Calculated properties

formula; symmetry; case; functional; remark; result
bare Rh(111); -; band of the antisymmetric deformation of CH3 bonded to O (2 modes per cell) at the reacting site before the step OMe* + H* → MeOH (earlier: MeOH dissociates at a bond to H), 1.0 nm² cell; rev-vdW-DF2; not checked against measurements; infrared intensity (per cell, field normal to the surface) 0.0 km/mol
glassy WO3; -; reaction W-O + NH3 → W-NH2 + H-O of one molecule with one W-O bond, chosen W–O bond of 1.7 Å (attacked W: 5 O neighbours, leaving O: 1 W neighbours); r2SCAN+rVV10; "a learned potential made the glass; its cells are open ones, with large voids; the attacked bond doesn't fully break"; "computed gap of the cell at Γ (at the transition state) 1.75 eV; computed gap of the cell at Γ (in the product) 2.50 eV"
uncharged 180° domain wall in an SnS-type monolayer of Ge2SSe (Ge and S above, Ge and Se below); -; initialized with the wall between two rows, supercell of 6 cells with two walls; LDA; "not checked against measurements; the wall may be at a saddle, and functionals differ widely"; "wall energy (negative if stripes are preferred) 40.24 meV/Å; peak polar displacement between the walls as a share of the uniform layer's 0.80"
Al; Fm-3m; randomly placed Ga atoms on Al sites, 25.0 per 100 lattice sites; GGA-PBEsol; a cell changed shape, which a film might not allow; "density 3.78 g/cm³; volume change from the perfect crystal with as many sites (uncertain by 0.5 points or more) 2.1 %"
wet-etch step in which aqueous F⁻ breaks the Si-O bond of the SiO2 cluster model Si(OSiH3)(OH)2-OSiH3; -; no extra explicit waters, [etchant] = 1 mol/L, by an associative mechanism; r2SCAN-D4/SMD//B3LYP-D4; "this method missed its lab check; with so few waters the barrier may be far off"; "Gibbs energy barrier at 25 °C (largest rise from the reactants or any minimum reached first) 40.9 kJ/mol; log10 of the Eyring rate per bond in s⁻¹ (25 °C, 1 mol/L of etchant) 5.6"
c-Si; -; complex formed by a substitutional indium atom and a substitutional tellurium atom (In_Si–Te_Si), charge 0, spin 1/2, about C3v symmetry, nucleus: Si with 4 Si at 2.35 to 2.36 Å, 3.63 Å from the atom with the most spin, mean of 6 alike; HSE; the cell is far too small for this state; "net spin on the atom (in its Voronoi cell) 0.012 electrons; net s spin on the atom (in its PAW sphere) 0.001 electrons; net d spin on the atom (in its PAW sphere) 0.001 electrons"
cyclo[CH(CH3)CH2CH2CH2CH2] adsorbed on Al-terminated D023-ZrAl3(110); -; -; rev-vdW-DF2; this method missed its lab check on binding energies; "harmonic free energy of adsorption at 10 Pa (200 °C) 0.69 eV; harmonic free energy of adsorption at 10 Pa (300 °C) 0.92 eV; harmonic free energy of adsorption at 10 Pa (400 °C) 1.16 eV"
reaction Mo(CO)4* → Mo(CO)3* + CO* on Mo/Si-terminated tetragonal MoSi2(110); -; -; RPBE//rev-vdW-DF2; "this method puts whole depositions too far uphill; a ligand is bound by another atom than usual"; reaction energy (each species adsorbed separately) -0.52 eV
thermal ALD of CuAl2 on Al/Cu-terminated θ-CuAl2(101) from Cu(hfac)(vtms), then AlH3(N(CH3)3); -; doses: 10 Pa for 2 s then 100 Pa for 10 s, with 5 s purges, hfac: hexafluoroacetylacetonate, vtms: vinyltrimethylsilane, SiC5H12; a mean-field microkinetic model on RPBE//rev-vdW-DF2 (worse than guessing on published processes); "this model missed its lab check; the precursor already loosens a ligand as it lands; the model has no sink for the precursor's carbon, so any that stays limits growth; some by-products' volatility is assumed; saturation is unsure, as dense layers rebuild the surface; the cycles deposit an excess of the co-reactant's metal, off the film's composition, with solid AlF3 favoured; the co-reactant alone keeps depositing its own metal"; "net Al growth per cycle (100 °C) 77 atoms/nm²; net Cu growth per cycle (100 °C) 0.17 atoms/nm²"
reaction Hf(NH2)Cp2Cl2* → HfCp2(NH)Cl2* + H* on Hf/N-terminated HfN(100); -; -; harmonic transition-state theory on RPBE//rev-vdW-DF2; -; log10 of the backward rate constant in s⁻¹ (300 °C, per site at unit coverages) -1.3
Mo2C; Pbcn; Mg on Mo's site; r²SCAN; -; "Bader charge of Mg 1.64 e; magnetic moment of Mg 0 μB; relaxation volume 1.1 Å³; shortest Mg-C distance 2.16 Å"
otherwise adsorbate-free GaSb(110) surface; -; "reaction AsH3(g) + CH3* → AsH2* + CH4(g) (exchange with a surface group; the molecule's H atom bonds to the surface group's C atom, and the rest of the molecule stays on the surface) at a surface Ga atom, co-adsorbed H on an adjacent Sb, slab supercell with 1.58 nm² surface area per side"; RPBE//r2SCAN+rVV10; not checked against measurements; "adsorption energy before reaction (negative if bound) -0.03 eV; reaction energy (from the separated reactants to the separated products) -0.87 eV; reaction energy (from the separated reactants to the adsorbed products, before desorption) -0.73 eV; desorption energy of the gaseous product -0.13 eV"
wurtzite ZnO; -; ruthenium-on-zinc substitution (Ru_Zn), spin-polarized, total moment 4 μB at charge state +2 and 5 μB at charge state +1, not the lowest-energy structure but a metastable one at charge state +2; HISS; "a lower electronic state was found; one vibration describes it poorly; such values missed their lab check"; "Huang Rhys factor (charge +2, from the geometry of charge +1) 41; effective phonon energy (charge +2, along the +2/+1 configuration coordinate) 42 meV; Huang Rhys factor (charge +1, from the geometry of charge +2) 55; effective phonon energy (charge +1, along the +2/+1 configuration coordinate) 39 meV"
Ru2Al3; I4/mmm; Zr on Al's site, the lowest of the inequivalent sites, rich limits set by the pure elements or spontaneous vacancies, ignoring other compounds; RPBE on r2SCAN geometries; not checked against measurements; "solution energy (Ru-rich, Zr from bulk Zr) -1.23 eV; solution energy (Al-rich, Zr from bulk Zr) -0.11 eV"
cubic GaAs; -; vanadium-on-gallium substitution, charge -1, spin 3/2, about C3v symmetry, nucleus: V with 4 As at 2.50 to 2.51 Å, part of the defect and with the most spin; DD-PBE0 on HSE06 geometries; not checked against measurements; quadrupole coupling eQVzz/h of ⁵¹V 5.80 MHz
amorphous In-Ga-Zn-O (In:Ga:Zn = 1:3:2); -; hydroxyl's O at interstitial H (charge +1); LAK with a full core hole on r2SCAN geometries; "such values missed their lab check; a learned potential made the glass; some sites include a lasting rearrangement of the glass"; "onset of the O K-edge absorption (where the cross-section reaches 0.25 Mb, with 1 eV broadening, calibrated to ZnO's measured peak, mean over the 3 sites where it's bonded to 1 Ga and 2 Zn) 534.12 eV; onset of the O K-edge absorption (where the cross-section reaches 0.25 Mb, with 1 eV broadening, calibrated to ZnO's measured peak, mean over the 6 sites where it's bonded to 1 In and 1 Ga) 533.54 eV; onset of the O K-edge absorption (where the cross-section reaches 0.25 Mb, with 1 eV broadening, calibrated to ZnO's measured peak, mean over the 4 sites where it's bonded to 1 In, 1 Ga and 1 Zn) 533.62 eV; onset of the O K-edge absorption (where the cross-section reaches 0.25 Mb, with 1 eV broadening, calibrated to ZnO's measured peak, mean over the 3 sites where it's bonded to 1 In and 1 Zn) 533.56 eV; onset of the O K-edge absorption (where the cross-section reaches 0.25 Mb, with 1 eV broadening, calibrated to ZnO's measured peak, mean over the 5 sites where it's bonded to 1 In and 2 Zn) 533.40 eV; centroid of the O K-edge absorption (over 528 to 548 eV, with 1 eV broadening, calibrated to ZnO's measured peak, mean over 35 sites) 539.41 eV"